First-principles data

Calculations on GeAs2Te4 in R-3m with Meep, on r²SCAN with the gap of HSE06 yield a wire-grid extinction ratio at 193 nm of 12.9 dB and a wire-grid transmittance at 193 nm of 24 %.